Calculations on randomly distributed Os vacancies in OsAl (Pm-3m) (6.1 per 100 lattice sites, or 12% of the Os sites) with r²SCAN on PBEsol geometries yield a g(EF), electronic density of states per atom at the Fermi level of 0.64 states/(eV atom).